crystal; symmetry; functional; result
K4ZnAs2; R-3m; HSE06+D3; "calculated minimum direct band gap 1.60 eV; calculated Eg (with SOC) 1.51 eV; ρ_calc 2.58 g/cc; energy relative to competing phases 10 meV/atom"
Mg3Nb6O11; P-3m1; r2SCAN; calculated minimum direct band gap 0.99 eV
half-Heusler TaRhSn; -; HSE06; "calculated minimum direct band gap 2.09 eV; calculated Eg (with SOC) 1.46 eV"
KSH; P21/m; HSE06; calculated minimum direct band gap 4.53 eV
Ga3AlP4; P-43m; HSE06; "calculated minimum direct band gap 2.33 eV; ρ_calc 3.66 g/cc; energy relative to competing phases 4 meV/atom"
V3MoO6; R3; r2SCAN+U; calculated minimum direct band gap 0.84 eV
Zn4SeS3; I-42m; HSE06; "calculated minimum direct band gap 3.14 eV; calculated Eg (with SOC) 3.08 eV"
CuAu-ordered GaAlAs2; P-4m2; HSE06+D3; "calculated minimum direct band gap 2.04 eV; calculated Eg (with SOC) 1.85 eV; ρ_calc 4.63 g/cc; energy relative to competing phases 5 meV/atom"